| formula | symmetry | system | method | result |
|---|---|---|---|---|
| Co-Pt-Pd-Ni compound Co2Pt2PdNi | P4mm | under biaxial strain of -0.75% in the (001) plane | AM05 | density of states within about 0.2 eV of the Fermi energy 1.092 states/eV per atom; electron spin polarization in an energy window around EF -60.52 %; maximum spin magnetic moment on a single atom 1.859 μB |
| Y5NiSe4 (yttrium nickel selenide) | I4/m | under biaxial strain of +2.4% in the (001) plane | HSE | density of states within about 0.2 eV of the Fermi energy 0.610 states/eV per atom; E_strained − E_unstrained 12.91 meV atom⁻¹; average of the two in-plane principal stresses (tension taken as positive) 3.308 GPa |
| IrHgTe4 (iridium mercury telluride) | P2/m | - | GGA-PBEsol | density of states within about 0.2 eV of the Fermi energy 0.475 states/eV per atom; G_VRH 22.97 GPa; isotropic Young's modulus in the Voigt–Reuss–Hill (VRH) scheme 58.43 GPa; Poisson's ratio (Voigt–Reuss–Hill average) 0.272; longitudinal wave velocity of the polycrystalline aggregate 2.785 km/s; isotropic aggregate VS 1.559 km/s |
| Ti-Mo-Co-Al compound Ti3MoCoAl5 | P4mm | - | r²SCAN | density of states within about 0.2 eV of the Fermi energy 0.660 states/eV per atom |
| Zr2PbB (zirconium lead boride) | R-3m | in the Zr2GaB lattice | HISS | density of states within about 0.2 eV of the Fermi energy 0.244 states/eV per atom |
| Nb2Rh | Fmmm | - | TM | density of states within about 0.2 eV of the Fermi energy 0.999 states/eV per atom; average electron speed at the Fermi level 4.262 10⁵ m/s |
| LaTiNi2Ge2 (lanthanum titanium nickel germanide) | P-3m1 | - | WC | density of states within about 0.2 eV of the Fermi energy 0.649 states/eV per atom |
| Eu2CuAu3Ge4 | C222 | - | GGA-PBEsol | density of states within about 0.2 eV of the Fermi energy 1.278 states/eV per atom; electron spin polarization in an energy window around EF 77.50 %; maximum spin magnetic moment on a single atom 6.494 μB |